DFT results

Calculations on the (100) surface of BaMg2Si2 [I4/mmm] (13.8 Å film) with GGA-PBEsol yield a γ_surf of 1.0 J/m².

With vdW-DF3-opt1, we obtain for the (100) surface of Y2ZrP3 [I4/mmm] (5.8 Å film) (remark: doubtful: it includes the strain energy of another functional's geometry) a γ_surf of 1.8 J/m².